Computed values

Compound  Symmetry  System  measured  Method  Remark  Result
Al₃Hf₃Ni₂Pd  P6̄2m  (101̄0)-oriented surface, 18.0 Å film  -  r²SCAN  -  WF 3.99 eV
ZnO  P3m1  -  ZnO (phase not stated): band gap 3.37 eV (intrinsic ZnO)  TASK  -  calculated maximum gap around the Fermi energy 2.066 eV; calculated occupied-unoccupied gap 2.066 eV
Au₃Pd₄Sn₂  C2/m  (010)-oriented surface, 6.2 Å film  -  WC  doubtful: it includes the strain energy of another functional's geometry  specific surface energy 1.35 J/m²
B₆Tb  Pm3̄m  La atom occupying a Tb lattice site (LaTb), 1 in 4  -  GGA-PBEsol  -  energy of substitution -0.80 eV
HgLiTe₂Tl  C2/m  (110)-oriented surface, 8.6 Å film  -  r2SCAN+SOC  -  IP 5.02 eV
Hg₂SiTe₄  I4̄2m  (101)-oriented surface, 5.6 Å film  -  TM  doubtful: it includes the strain energy of another functional's geometry  specific surface energy 0.15 J/m²
Co₂FeNi₄  R3m  -  -  EAM (force field)  -  volume 11.1 Å^3/atom
O₂Zr  C2/m  neutral Zr vacancy defect (VZr) (site 2 of 2), 36-atom cell  -  HSE  -  average outward breathing displacement of the defect's nearest neighbours 0.182 Å; max. displacement of host atoms 0.281 Å
Br₂Cl₂Cs₂I₂Ta  Fmmm  -  -  GGA-PBEsol  -  formation enthalpy -1.45 eV atom⁻¹
Ni3Ag3Sn2  R-3m  (11-20) surface, 10.9 Å film  -  r²SCAN  -  density of states within about 0.2 eV of the Fermi energy 0.476 states/eV per atom
MoW2Ni3P3  Amm2  -  -  DFT-LDA  doubtful: it includes the strain energy of another functional's geometry  enthalpy of mixing ΔH_mix from the P6̄2m end members WNiP and MoNiP -2.113 meV/atom
Ge₂HfNi₂  P4/nmm  (100)-oriented surface, 7.5 Å film  -  WC  -  WF 4.17 eV
H4CdCN2OCl2  P-1  Br substituting for Cl (2-fold site), 1 in 8  -  HSE06+D3(BJ)  -  calculated maximum gap around the Fermi energy 5.221 eV; calculated occupied-unoccupied gap 5.221 eV
Bi2S3O12  C2/c  -  -  N12-SX  -  calculated maximum gap around the Fermi energy 6.311 eV; calculated occupied-unoccupied gap 6.311 eV
MnMo₂Ti  F4̄3m  Ni atom occupying a Mn lattice site (NiMn), 1 in 8  -  r²SCAN  -  a-axis length 6.118 Å; ⟨dNN⟩ (dopant site, 8-fold coordination) 2.682 Å; relative variation of the volume per atom 0.024 %
Pd₂SnTi  -  slab model of the (110) surface, about 9 Å thick  -  rev-vdW-DF2  -  WF 4.59 eV
Rb2AgCoCl6  Fm-3m  neutral Ag-on-Rb antisite, 40-atom cell  -  r²SCAN  -  calculated maximum gap around the Fermi energy 1.127 eV; calculated occupied-unoccupied gap 1.127 eV
Co₂CrGa Heusler alloy  -  Fe atom occupying a Cr lattice site (FeCr), 1 in 8  -  GGA-PBEsol  -  density of states within about 0.4 eV of the Fermi energy 0.908 states/eV per atom; spin polarization ratio near the Fermi energy 77.50 %; net μ_spin per cell 26.11 Bohr magnetons; maximum spin magnetic moment on a single atom 2.773 Bohr magnetons
AuTi₂V  P4₂/mmc  Zr atom occupying a Ti lattice site (Zr_{Ti}), 1 in 16  -  HSEsol  -  density of states within about 0.4 eV of the Fermi energy 0.682 states/eV per atom
As₄GaIn₅Sb₂  Pmm2  neutral In vacancy defect (VIn) (site 4 of 5), 24-atom cell, from the pure elements  -  GGA-PBEsol  -  formation enthalpy 2.19 eV
RhCo5Ni  Cm  -  -  r²SCAN  -  calculated band gap Eg 0.00 eV
AlCCo₂Y  Cmcm  Hf atom occupying an Y lattice site (HfY), 1 in 6  -  BLYP  -  density of states within about 0.4 eV of the Fermi energy 0.602 states/eV per atom
Sr2MgAu  P4/mmm  (110) surface, 16.1 Å film  -  r²SCAN  -  WF 2.58 eV
B₄Co₂FePd  P1̄  -  -  HISS  -  calculated band gap Eg 0.00 eV
Au₄La  I4/mmm  -  -  PET-MAD-S 1.6 (machine-learned potential)  -  K0 99 GPa
CuSbSr₂  I4/mmm  -  -  r²SCAN  -  isotropic shear modulus μ (Hill approximation) 22.95 GPa; polycrystalline Young's modulus (Hill) 57.05 GPa; second-order elastic constant C11 66.64 GPa; second-order elastic constant C12 28.29 GPa; second-order elastic constant C13 16.69 GPa; second-order elastic constant C33 76.52 GPa
Co₃Si  I4/mmm  (100)-oriented surface, 3.5 Å film  -  PBEsol+SOC  -  net magnetization 1.04 μB per atom
F₂Rb  I4/mmm  Cs atom occupying a Rb lattice site (CsRb), 1 in 8  -  r²SCAN  -  density of states within about 0.4 eV of the Fermi energy 0.753 states/eV per atom
In3Ga2AsSb4  Cm  -  -  GGA-PBEsol  -  θD from the mean sound velocity 223.4 K
LaRh₄Sc₅  P4/mmm  -  -  rMS-RPBEl  doubtful  density of states within about 0.2 eV of the Fermi energy 0.596 states/eV per atom
ordered HfSi₀.₂₅Ge₀.₇₅  Pm3̄m  -  -  PET-OMAD-S (machine-learned potential)  -  volume 19.1 Å^3/atom
MoSSe  Pnnm  -  -  rev-vdW-DF2  -  strong-absorption edge at α = 10 × 10⁴ cm⁻¹ 1.755 eV; reflectivity at 589 nm 47.64 %; refractive index n (λ = 589 nm) 5.237; imaginary part of the refractive index at 589 nm 1.052; refractive index n (λ = 193 nm) 1.339; imaginary part of the refractive index at 193 nm 2.068